DFT results

With HSE06-D3(BJ)//r²SCAN+rVV10, we obtain for the etch step (*Si)2SiBr2 → the surface without it + SiBr2(g) (SiBr2 leaving; once the site has reacted with 1 HBr) on Si(111) whose top-layer Si atoms each carry one Br (lateral cell area of 1.15 nm²) (remark: not checked against measurements; includes the strain of a crowded layer; other bonds change too) a reaction energy (to the adsorbed products, before desorption) of 0.68 eV.

Calculations on the reaction butanal → C4H7O* + H* (as an enolate) on amorphous TiO2 film surface with an areal OH density of 4.1/nm² (A = 1.46 nm², P = 10 Pa) with transition-state theory on r²SCAN+rVV10 (remark: this method missed its lab check on sticking probabilities; one patch of a glass that a learned potential made; with estimated vibrations) yield a log10 of the prefactor of the reaction from the adsorbed state in s⁻¹ (250 °C) of 12.1 and a log10 of the rate constant of the reaction from the adsorbed state in s⁻¹ (250 °C) of 2.2.

With HISS, we obtain for interstitial H near the interface of HfO2/SiO2 on Si0.75Ge0.25(001) strained to Si (0.4 Å into the Si0.75Ge0.25 from interface 4, the lower (001) face of Si0.75Ge0.25 against SiO2, bonded to 2 Si at charge +1, bonded to 1 Si at charge -1, Fermi level at the VBM of Si0.75Ge0.25, against H2 molecules) (remark: one site in one model; not checked against measurements) a formation energy (charge +1) of 0.43 eV, a formation energy (charge 0) of 1.35 eV and a formation energy (charge -1) of 1.74 eV.

Calculations on an O atom (bonded to 1 In, 1 Ga and 1 Zn at 1.83 to 2.06 Å) in low-density amorphous InGaZnO4 (5.53 g/cm³) (melt-quench model no. 7, without defects) with LAK on r²SCAN geometries (remark: such values missed their lab check; a learned potential made the glass) yield a quadrupole coupling C_Q of ¹⁷O of 4.22 MHz.

Calculations on an isolated pair of neutral Cr and Ta atoms (lowest electronic state found) with scalar-relativistic r²SCAN yield a highest occupied orbital energy (1.3 Å apart) of -3.35 eV, a highest occupied orbital energy (1.4 Å apart) of -3.60 eV, a highest occupied orbital energy (1.5 Å apart) of -3.65 eV, a highest occupied orbital energy (1.6 Å apart) of -4.04 eV, a highest occupied orbital energy (1.8 Å apart) of -3.86 eV and a highest occupied orbital energy (2 Å apart) of -3.71 eV.

With r²SCAN+rVV10, we obtain for Ag at the coherent interface of Cu(111) with two sheets of h-BN (one solute atom per 0.66 nm², matched at 1:1 surface cells, rotated by 0°, BN strained by 0.7% and 0.7%) (remark: the same calculation in r2SCAN missed its lab check; an idealized interface, with no sites tried inside the BN) a Rice-Wang change in the work of separation per solute atom (negative if embrittling) (solute on the Cu fracture surface) of -0.06 eV and a change in the work of separation per area (solute on the Cu fracture surface) of -0.01 J/m².

With rev-vdW-DF2, we obtain for the band of the umbrella of CH3 bonded to Si (mixed with the rock of CH3 bonded to N; 2 modes per cell) at the reacting site before the step O-H* + O-SiMe2(NMe2)* → (O)2SiMe2* + HNMe2 (earlier: SiMe2(NMe2)2 binds at O-H and loses NMe2 as HNMe2) on amorphous SiO2 surface model (OH coverage = 4.1 nm⁻²) (lateral cell size 1.5 nm²) (remark: such values missed their lab check in r2SCAN+rVV10; one small patch, and a learned potential made the glass) a harmonic wavenumber (intensity-weighted mean) of 1249 cm-1.

Calculations on a Sc vacancy in cubic scandium oxide (charge -3, on the Sc site with 6 O at 2.12 Å, atom: Sc with 6 O at 1.99 to 2.23 Å, 3.2 Å from the defect) with r²SCAN ΔSCF (remark: such values missed their lab check, which had only other elements) yield a core-level Sc 2p binding-energy shift (relative to the same site in the perfect crystal) of -0.98 eV, a core-level Sc 2p binding-energy shift (relative to the mean over Sc's sites in the perfect crystal) of -1.01 eV, an initial-state part of the Sc 2p shift (relative to the same site in the perfect crystal) of -0.97 eV and a final-state (screening) part of the Sc 2p shift (relative to the same site in the perfect crystal) of -0.01 eV.

Calculations on the gas-phase reaction BaEt2 → BaHEt + C2H4 with ωB97M-V//PBE0-D3(BJ) (remark: not checked against measurements) yield a reaction enthalpy at 298 K of 94.4 kJ/mol, a Gibbs energy of reaction at 298 K and 1 bar of 49 kJ/mol, a Gibbs energy of reaction at 500 K and 1 bar of 16 kJ/mol and a Gibbs energy of reaction at 700 K and 1 bar of -17 kJ/mol.

With HSE06-D3(BJ)//r²SCAN+rVV10, we obtain for the reaction N-H* + Ru(EtCp)(dmpd) → N-Ru(dmpd)* + EtCpH (Ru(EtCp)(dmpd) = (2,4-dimethylpentadienyl)(ethylcyclopentadienyl)ruthenium) at a full inhibitor layer of acetylacetone (enol) (bound by Hacac + NH2* → C5H7O2* + NH3; 3.4 per nm²), less one molecule per cell, on a-Si3N4 slab terminated by NH2 (4.3 nm⁻²) and NH (4.3 nm⁻²) (lateral cell area: 1.16 nm²) (remark: not checked against measurements; a spectator ligand has slipped on or left its metal; its edge-sharing tetrahedra may be unusually reactive; one patch of a glass that a learned potential made; the slab has a lower form) a transition-state energy (relative to the separated reactants) of 2.88 eV, a shift of the transition-state energy by the inhibitor (inhibited less uninhibited surface, each at its best site) of 1.69 eV and a reaction energy (from the separated reactants to the adsorbed products) of 2.35 eV.

With transition-state theory on optB88-vdW//r²SCAN+rVV10, we obtain for the reaction Hf(NMe2)4 → Hf(NMe2)3* + NMe2* (Hf(NMe2)4 = tetrakis(dimethylamido)hafnium) at a full inhibitor layer of N,N-dimethylaniline (bound by PhNMe2 → C8H10N* + ½ H2; 1.9 per nm²) on clean Ru(0001) (A = 1.57 nm², P = 10 Pa) (remark: not checked against measurements; from a constrained structure, not a true saddle; the inhibitors move aside, over an unknown barrier; the product can fall back, so it assumes a further step that takes 1 s; with estimated vibrations) a log10 of the net rate per site in s⁻¹, ignoring competing reactions (150 °C) of -23.0, a log10 of the net rate per site in s⁻¹, ignoring competing reactions (250 °C) of -22.3 and a log10 of the net rate per site in s⁻¹, ignoring competing reactions (350 °C) of -21.9.

With r²SCAN+rVV10, we obtain for the reaction HBr(g) → HBr(surface, split or whole) on HBr/MgO(100) (11.4 molecules nm⁻² adsorbed on the clean surface) (lateral cell area of 1.41 nm²) (remark: not checked against measurements; a rebuilt layer, which a real surface needn't reach) a mean reaction energy (from zero up to this coverage) of -1.11 eV and a mean reaction energy (from 8.5 per nm² up to this coverage) of -0.43 eV.